Computed values

Within hybrid DFT (HSE06), an Y-for-Hf substitution adjacent to a La-for-Hf substitution in monoclinic HfO$_2$ (remark: the host may rearrange around La_Hf–Y_Hf(0)) is found to have a binding energy (La$_\text{Hf}$ (q = 0) + Y$_\text{Hf}$ (q = 0) -> (La$_\text{Hf}$–Y$_\text{Hf}$) (q = 0), positive means attraction) of 0.96 eV.

A Si-for-Al substitution adjacent to a C-for-O substitution in corundum (Al$_2$O$_3$) was studied in hybrid DFT (HSE06) (remark: some electrons of Si_Al(-3) may be the host's own), where its binding energy (Fermi level at the conduction band minimum, positive means attraction) equals 0.47 eV.

Within hybrid DFT (HSE06), an O self-interstitial adjacent to a Si-for-Hf substitution in monoclinic ordered Hf$_{0.5}$Zr$_{0.5}$O$_2$ (Pc, no. 7) (long-range-ordered alloy) (remark: the host may rearrange around O_i(+2)) is found to have a binding energy (Si$_\text{Hf}$ (q = 0) + O$_\text{i}$ (q = +2) -> (Si$_\text{Hf}$–O$_\text{i}$) (q = +2), positive means attraction) of 1.53 eV.

Within hybrid DFT (HSE06), the N interstitial adjacent to a substitutional As impurity in diamond cubic Si is found to have a binding energy (As$_\text{Si}$ (q = +1) + N$_\text{i}$ (q = +1) -> (As$_\text{Si}$–N$_\text{i}$) (q = +2), positive means attraction) of -0.18 eV and a binding energy (As$_\text{Si}$ (q = +1) + N$_\text{i}$ (q = -1) -> (As$_\text{Si}$–N$_\text{i}$) (q = 0), positive means attraction) of 0.85 eV.

Within hybrid DFT (HSE06), the H interstitial adjacent to a substitutional Ge impurity in diamond (C) (remark: Ge_C–H_i(0) is lower with its parts further apart) is found to have a binding energy (Ge$_\text{C}$ (q = 0) + H$_\text{i}$ (q = 0) -> (Ge$_\text{C}$–H$_\text{i}$) (q = 0), positive means attraction) of -0.37 eV.

The H interstitial adjacent to a C-for-B substitution in h-BN (P6$_3$/mmc, no. 194) was studied in DFT (r2SCAN), where its binding energy (C$_\text{B}$ (q = +1) + H$_\text{i}$ (q = +1) -> (C$_\text{B}$–H$_\text{i}$) (q = +2), positive means attraction) equals -0.80 eV and its binding energy (C$_\text{B}$ (q = +1) + H$_\text{i}$ (q = -1) -> (C$_\text{B}$–H$_\text{i}$) (q = 0), positive means attraction) equals 2.52 eV.

Within hybrid DFT (HSE06), a Sn vacancy adjacent to an In-for-Sn substitution in alpha-SnO is found to have a binding energy (Fermi level at the valence band maximum, positive means attraction) of 0.27 eV, a binding energy (Fermi level in the middle of the gap, positive means attraction) of -0.29 eV, a binding energy (Fermi level at the conduction band minimum, positive means attraction) of -0.29 eV and a binding energy (neutral pair from neutral constituents, positive means attraction) of 0.27 eV.

Within DFT (r2SCAN), Y on Al's site next to Zr on Al's site in wurtzite AlN (P63mc) is found to have a binding energy (Y$_\text{Al}$ (q = 0) + Zr$_\text{Al}$ (q = +1) -> (Y$_\text{Al}$–Zr$_\text{Al}$) (q = +1), positive means attraction) of 0.00 eV, a binding energy (Y$_\text{Al}$ (q = 0) + Zr$_\text{Al}$ (q = 0) -> (Y$_\text{Al}$–Zr$_\text{Al}$) (q = 0), positive means attraction) of 0.28 eV and a binding energy (Y$_\text{Al}$ (q = 0) + Zr$_\text{Al}$ (q = -1) -> (Y$_\text{Al}$–Zr$_\text{Al}$) (q = -1), positive means attraction) of 0.61 eV.